Calculated properties

| Compound | Case | Functional | Remark | -1/-2 trap level above the valence band edge of amorphous Al2O3 [eV] | -2/-4 trap level above the valence band edge of amorphous Al2O3 [eV] |
|---|---|---|---|---|---|
| vacant O site with 2 N occupying 2 adjacent O sites, near the amorphous Al2O3/amorphous SiO2 interface | z = 1.2 Å into amorphous Al2O3, with z = 0 at interface 1 | DFT-r2SCAN | one site in one model; the glass itself may hold the carrier; includes a wider rearrangement of the stack; an unsure charge correction; the same calculation in HSE06 missed its lab check | 3.52 | 4.07 |